{"formula": "Zr4CN", "sg": "Cmmm", "xc": "PBEsol", "B0 [GPa]": 176}
{"formula": "CdZn3Se2STe", "sg": "Cm, #8", "xc": "Stillinger-Weber (force field)", "B0 [GPa]": 69}
{"formula": "Rh2Ni2Mg3In", "sg": "Fmmm", "xc": "MACE-MPA-0 (machine-learned potential)", "B0 [GPa]": 110}
{"formula": "Zn2InN", "sg": "R-3m, #166", "xc": "SevenNet-l3i5 (machine-learned potential)", "B0 [GPa]": 60}
{"formula": "ZnAlGaSe3Te", "sg": "P1, #1", "xc": "PBEsol", "B0 [GPa]": 40}
{"formula": "CaMgSe2", "sg": "P4/mmm, #123", "xc": "PET-MAD-S 1.6 (machine-learned potential)", "B0 [GPa]": 57}
{"formula": "CaSn2Te3", "sg": "Immm, #71", "xc": "PET-OMat-S (machine-learned potential)", "B0 [GPa]": 39}
{"formula": "Sr6SnGeO2", "sg": "Fm-3m", "xc": "MACE-MPA-0+D3(BJ) (machine-learned potential)", "B0 [GPa]": 50}